{"compound": "Te-substituted InP (F-43m, 3.7% Te occupancy on the P site, 7.3×10²⁰ cm⁻³)", "system": "periodic dopant array, charge state q = 0, cell fixed to the undoped r2SCAN+rVV10 lattice, no SOC", "method": "LAK on r2SCAN geometries", "remark": "not checked against measurements", "band velocity relative to the undoped band's (corrected for the array's band folding, at the Fermi surface)": 1.01, "spectral weight kept by the unfolded band (at the Fermi surface) [%]": 97, "share of the band on Te (at the Fermi surface) [%]": 1.8, "share of the band on the replaced atom before doping (at the Fermi surface) [%]": 1.4}
{"compound": "3C-SiC (F-43m) with Sb on 6.25% of the C sites (3.0×10²¹ cm⁻³)", "system": "periodic array of neutral dopants, at the undoped r2SCAN lattice, no spin-orbit coupling", "method": "LAK on r2SCAN geometries", "remark": "not checked against measurements; the mass is rough, as the band is strongly mixed", "band velocity relative to the undoped band's (corrected for the array's band folding, at the Fermi surface)": 1.05}
{"compound": "GaAs (F-43m) with Se on 3.12% of the As sites (6.9×10²⁰ cm⁻³)", "system": "periodic array of neutral dopants, at the undoped r2SCAN lattice, no spin-orbit coupling", "method": "HSE06 on r2SCAN geometries", "remark": "not checked against measurements", "band velocity relative to the undoped band's (corrected for the array's band folding, at the Fermi surface)": 0.97, "spectral weight kept by the unfolded band (at the Fermi surface) [%]": 85, "share of the band on Se (at the Fermi surface) [%]": 4.1, "share of the band on the replaced atom before doping (at the Fermi surface) [%]": 1.3}
{"compound": "GaN (P63mc) with Si on 6.25% of the N sites (2.7×10²¹ cm⁻³)", "system": "periodic array of neutral dopants, at the undoped r2SCAN lattice, no spin-orbit coupling", "method": "LAK on r2SCAN geometries", "remark": "not checked against measurements", "band velocity relative to the undoped band's (corrected for the array's band folding, valence band, at the level that one hole per dopant would reach)": 0.97, "spectral weight kept by the unfolded band (valence band, at the level that one hole per dopant would reach) [%]": 55, "share of the band on Si (valence band, at the level that one hole per dopant would reach) [%]": 0.2, "share of the band on the replaced atom before doping (valence band, at the level that one hole per dopant would reach) [%]": 4.7}
{"compound": "Se-substituted GaAs (F-43m, 1.56% Se occupancy on the As site, 3.4×10²⁰ cm⁻³)", "system": "without spin-orbit coupling, periodic arrangement of neutral dopant atoms, undoped bulk r2SCAN cell dimensions", "method": "r2SCAN", "remark": "not checked against measurements", "band velocity relative to the undoped band's (corrected for the array's band folding, at the Fermi surface)": 0.97, "spectral weight kept by the unfolded band (at the Fermi surface) [%]": 98, "share of the band on Se (at the Fermi surface) [%]": 3.5, "share of the band on the replaced atom before doping (at the Fermi surface) [%]": 0.6}
{"compound": "Al-substituted SiGe (F-43m, 0.926% Al occupancy on the Si site, 2.2×10²⁰ cm⁻³)", "system": "neutral dopants arranged periodically in an ordered alloy, fixed undoped r2SCAN cell, without spin-orbit interaction", "method": "TASK on r2SCAN geometries", "remark": "not checked against measurements", "band velocity relative to the undoped band's (corrected for the array's band folding, at the Fermi surface)": 0.99, "spectral weight kept by the unfolded band (at the Fermi surface) [%]": 95, "share of the band on Al (at the Fermi surface) [%]": 0.9, "share of the band on the replaced atom before doping (at the Fermi surface) [%]": 0.4}
{"compound": "In2O3 (Ia-3) with H on 2.08% of the O sites (9.5×10²⁰ cm⁻³)", "system": "periodic array of neutral dopants, at the undoped r2SCAN lattice, no spin-orbit coupling", "method": "LAK on r2SCAN geometries", "remark": "not checked against measurements", "band velocity relative to the undoped band's (corrected for the array's band folding, at the Fermi surface)": 0.89, "spectral weight kept by the unfolded band (at the Fermi surface) [%]": 91, "share of the band on H (at the Fermi surface) [%]": 0.8, "share of the band on the replaced atom before doping (at the Fermi surface) [%]": 0.9}
{"compound": "Si-substituted InP (F-43m, 3.7% Si occupancy on the In site, 7.3×10²⁰ cm⁻³)", "system": "periodic dopant array, charge state q = 0, cell fixed to the undoped r2SCAN+rVV10 lattice, no SOC", "method": "r2SCAN", "remark": "not checked against measurements; the band is ill-defined at some k-points", "band velocity relative to the undoped band's (corrected for the array's band folding, at the Fermi surface)": 1.06, "spectral weight kept by the unfolded band (at the Fermi surface) [%]": 81, "share of the band on Si (at the Fermi surface) [%]": 7.4, "share of the band on the replaced atom before doping (at the Fermi surface) [%]": 2.3}
{"compound": "indium-doped β-Ga2O3 (C2/m) at a doping level of 9.5×10²⁰ cm⁻³ (2.5% of the gallium sites)", "system": "neutral impurity under periodic boundary conditions, site surrounded by 6 O, cell held at the undoped r2SCAN lattice, without spin-orbit coupling", "method": "LAK on r2SCAN geometries", "remark": "not checked against measurements", "band velocity relative to the undoped band's (corrected for the array's band folding, conduction band, at the level that one electron per dopant would reach)": 1, "spectral weight kept by the unfolded band (conduction band, at the level that one electron per dopant would reach) [%]": 99, "share of the band on In (conduction band, at the level that one electron per dopant would reach) [%]": 2.0, "share of the band on the replaced atom before doping (conduction band, at the level that one electron per dopant would reach) [%]": 1.3}
{"compound": "Sb-doped 4H-SiC (P6₃mc, 1.56% of Si sites substituted, 7.6×10²⁰ cm⁻³)", "system": "r2SCAN cell dimensions of the dopant-free crystal, periodic neutral dopants, h site 4-fold coordinated by C, local point group 3m, spin-orbit effects excluded", "method": "r2SCAN", "remark": "not checked against measurements; another form is close in energy, and other methods may prefer it", "band velocity relative to the undoped band's (corrected for the array's band folding, at the Fermi surface)": 0.99, "spectral weight kept by the unfolded band (at the Fermi surface) [%]": 99, "share of the band on Sb (at the Fermi surface) [%]": 7.6, "share of the band on the replaced atom before doping (at the Fermi surface) [%]": 1.2}
{"compound": "Cd-substituted GaAs (F-43m, 1.56% Cd occupancy on the Ga site, 3.4×10²⁰ cm⁻³)", "system": "without spin-orbit coupling, periodic arrangement of neutral dopant atoms, undoped bulk r2SCAN cell dimensions", "method": "r2SCAN", "remark": "not checked against measurements", "band velocity relative to the undoped band's (corrected for the array's band folding, at the Fermi surface)": 0.95, "spectral weight kept by the unfolded band (at the Fermi surface) [%]": 87, "share of the band on Cd (at the Fermi surface) [%]": 2.8, "share of the band on the replaced atom before doping (at the Fermi surface) [%]": 0.4}
{"compound": "InGaZnO4 (R3m) with F on 6.25% of the O sites (3.1×10²¹ cm⁻³)", "system": "crystal with Ga and Zn in separate layers, periodic array of neutral dopants, site beside 1 Ga and 3 Zn, at the undoped r2SCAN lattice, site symmetry 3m, no spin-orbit coupling", "method": "LAK on r2SCAN geometries", "remark": "not checked against measurements; another form is close in energy, and other methods may prefer it", "band velocity relative to the undoped band's (corrected for the array's band folding, at the Fermi surface)": 1, "spectral weight kept by the unfolded band (at the Fermi surface) [%]": 97, "share of the band on F (at the Fermi surface) [%]": 1.4, "share of the band on the replaced atom before doping (at the Fermi surface) [%]": 2.6}